DFT results

TiRhBi3 in Cmmm; r2SCAN+rVV10; atomic volume 25.3 Å3/atom